[HSEsol] β-HgS (remark: doubtful: it includes the strain energy of another functional's geometry): total energy with respect to the P3221 structure = -21.37 meV per atom